Calculated properties

When CoPb8 [P-62m] is calculated with GGA-PBEsol, the cell volume per atom is 27.4 Å³/atom.

We ran PET-OMat-S (machine-learned potential) on Nb10Pb7 [P-31m] and found that its formation energy is 0.32 eV/atom.

We ran WC on AuAg [P2_1/m] (remark: doubtful: it includes the strain energy of another functional's geometry) and found that its formation energy is -0.05 eV/atom. In experiments on Ag0.5Au0.5 (alloy, Fm-3m), the formation enthalpy is -0.0412 eV/atom (solid solution).

When Ca3Ni8In [R3m] (at p = 10 GPa) is calculated with r²SCAN, the unit-cell parameter a is 4.855 Å, the c is 23.91 Å, the D_calc is 7.192 g/cm³, the mean nearest-neighbour (NN) spacing is 2.545 Å, the smallest first-neighbour distance of nickel is 2.390 Å and the maximum distance from Ni to its first-shell neighbors is 2.464 Å.

When ZrFeS2 [Pmma] is calculated with PBEsol+DMFT (remark: not the ground state), the long-time d-shell moment in the paramagnet (maximum over sites) is 2.749 μ_B and the largest instantaneous d-electron local moment is 2.863 μ_B.

We ran HSE on Cs2ZnSi [Cmcm] (-1% (001) biaxial strain) and found that its unit-cell parameter a is 11.54 Å, its unit cell dimension b is 7.920 Å, its c is 6.730 Å, its D_calc is 3.880 g/cm³, its mean nearest-neighbour (NN) spacing is 3.071 Å and its smallest first-neighbour distance of cesium is 3.769 Å.

When FrK2Ag3Sb2 [R-3m] is calculated with r²SCAN, the formation energy is -0.43 eV/atom.

We ran PBEsol+DMFT on Co3Ga [Immm] and found that its long-time d-shell moment in the paramagnet (maximum over sites) is 0.975 μ_B, its largest instantaneous d-electron local moment is 1.627 μ_B and its quasiparticle mass enhancement is 2.914.